DFT results

1. Ni₂Au₇ (space group P-31m, trigonal), uniaxially strained by -1.5% along [1-100]: GGA-PBEsol mean atomic volume 15.6 Å³ per atom
2. BiCoLa₄Sb (space group Amm2, orthorhombic), uniaxially strained by +3% along [100]: HSE mean atomic volume 30.7 Å³ per atom
3. ZnAg₃ (space group Pm-3m, cubic): GGA-PBEsol mean atomic volume 16.0 Å³ per atom
4. Nb₆Co (space group I4/mmm, tetragonal), uniaxially strained by -0.75% along [001]: GFN1-xTB (tight binding) mean atomic volume 17.2 Å³ per atom